LDA run on GaB3As4 [P3m1] finished: total density of states (TDOS) at E_F = 0.107 states/eV per atom
LDA run on VPtS4 [P2/m] finished: total density of states (TDOS) at E_F = 0.419 states/eV per atom, spin polarisation of the electronic states near the Fermi level = 83.59 %, largest local magnetic moment (spin contribution) = 1.036 Bohr magnetons
PBE run on LaCo2B2 [I4/mmm] finished: total density of states (TDOS) at E_F = 0.445 states/eV per atom
rev-vdW-DF2 run on ordered Sn0.5Ge0.5Te [Pmn2_1], at 4 gigapascals finished: total density of states (TDOS) at E_F = 0.072 states/eV per atom
LDA run on rock-salt titanium nitride [Fm-3m] finished: total density of states (TDOS) at E_F = 0.391 states/eV per atom, avg. Fermi velocity v_F = 7.571 10⁵ m/s
vdW-DF-cx run on VNiCu [Imm2], +1.5% uniaxial strain along [001] finished: total density of states (TDOS) at E_F = 0.668 states/eV per atom, avg. Fermi velocity v_F = 3.500 10⁵ m/s
optB88-vdW run on Sr2IrNiO6 [I4/m] finished: total density of states (TDOS) at E_F = 0.235 states/eV per atom, spin polarisation of the electronic states near the Fermi level = 33.55 %, largest local magnetic moment (spin contribution) = 1.639 Bohr magnetons
LAK run on La2NiZnS6 [R-3], +3% equibiaxial strain in (0001) finished: total density of states (TDOS) at E_F = 0.330 states/eV per atom
PBE run on TlInAsBr [Fmmm], +2% equibiaxial strain in (100), other strain components zero finished: total density of states (TDOS) at E_F = 0.147 states/eV per atom, energy difference ΔE with respect to the unstrained lattice = 2.453 meV per atom, avg. in-plane stress (+ = tension) = 0.665 GPa
PBEsol run on hafnium nitride [P-6m2] finished: total density of states (TDOS) at E_F = 0.892 states/eV per atom, avg. Fermi velocity v_F = 3.179 10⁵ m/s
PBEsol run on AlVRe2 [F-43m], +3% axial strain in the [001] direction finished: total density of states (TDOS) at E_F = 0.917 states/eV per atom, avg. Fermi velocity v_F = 3.743 10⁵ m/s, energy difference ΔE with respect to the unstrained lattice = 4.035 meV per atom, uniaxial normal stress (compression negative) = 3.183 GPa
PBE run on SnGe [F-43m], at 3 GPa finished: total density of states (TDOS) at E_F = 0.023 states/eV per atom
r2SCAN+SOC run on Ga3SbN4 [P3m1] finished: total density of states (TDOS) at E_F = 0.375 states/eV per atom
PBEsol run on PbGe9 [C2] finished: total density of states (TDOS) at E_F = 0.361 states/eV per atom
r2SCAN run on Cr3Si-type Mo3Al finished: total density of states (TDOS) at E_F = 0.412 states/eV per atom
PBE run on SnPbGe2 [P-4m2], -2% axial strain in the [001] direction (remark: doubtful: the k-mesh, or the interpolation on it, may be too coarse) finished: total density of states (TDOS) at E_F = 0.106 states/eV per atom
PBE run on TaSiGe2 [P3m1] finished: total density of states (TDOS) at E_F = 0.804 states/eV per atom, avg. Fermi velocity v_F = 2.412 10⁵ m/s
PBE run on WTiO4 [Cmmm], +2% biaxial strain in the (010) plane, other dimensions held finished: total density of states (TDOS) at E_F = 0.696 states/eV per atom, avg. in-plane stress (+ = tension) = 11.44 GPa
PW91 run on Li2In3Sn2Pb [Pmmm], -0.75% equibiaxial strain in (001) finished: total density of states (TDOS) at E_F = 0.473 states/eV per atom, avg. in-plane stress (+ = tension) = -0.196 GPa
LDA run on TiMo [Cmmm], at 8 gigapascals finished: total density of states (TDOS) at E_F = 0.986 states/eV per atom, avg. Fermi velocity v_F = 5.263 10⁵ m/s
LDA run on Ag2CaNI [P4/mmm], constrained to the Na2CaNI lattice finished: total density of states (TDOS) at E_F = 0.090 states/eV per atom
WC run on TaSnC2 [P-4m2] finished: total density of states (TDOS) at E_F = 0.418 states/eV per atom, avg. Fermi velocity v_F = 5.132 10⁵ m/s
PBE run on InCuTa2O6 [R32], on the lattice of LiCuTa2O6 finished: total density of states (TDOS) at E_F = 0.048 states/eV per atom
PBE run on Pt [Fm-3m], +2.4% biaxial strain in the (111) plane finished: total density of states (TDOS) at E_F = 1.721 states/eV per atom, avg. Fermi velocity v_F = 4.374 10⁵ m/s
LDA run on CdGeN2 [P3m1], +1% biaxial strain in the (10-10) plane finished: total density of states (TDOS) at E_F = 0.121 states/eV per atom, energy difference ΔE with respect to the unstrained lattice = 2.099 meV per atom, avg. in-plane stress (+ = tension) = 2.516 GPa
WC run on PtNiGeSi [P2_1], +2% equibiaxial strain in (100) finished: total density of states (TDOS) at E_F = 0.436 states/eV per atom
rVV10 run on GaAs [I4mm], at 1.5 GPa finished: total density of states (TDOS) at E_F = 0.470 states/eV per atom, avg. Fermi velocity v_F = 7.775 10⁵ m/s
rev-vdW-DF2 run on Nb2Si2Ge3C [Fmm2] finished: total density of states (TDOS) at E_F = 0.639 states/eV per atom
LDA (VWN) run on MnPtPd2Fe4 [Pmmm] finished: total density of states (TDOS) at E_F = 0.994 states/eV per atom, spin polarisation of the electronic states near the Fermi level = -57.16 %, largest local magnetic moment (spin contribution) = 3.304 Bohr magnetons
LDA run on BiAs3SeTe5 [Cm], constrained to the BiSb3SeTe5 lattice finished: total density of states (TDOS) at E_F = 0.109 states/eV per atom
LDA run on 1T-PtSe2 [P-3m1] finished: total density of states (TDOS) at E_F = 0.269 states/eV per atom
r2SCAN run on AuHgPb8 [C222], constrained to the AuHgSn8 lattice (remark: doubtful) finished: total density of states (TDOS) at E_F = 0.309 states/eV per atom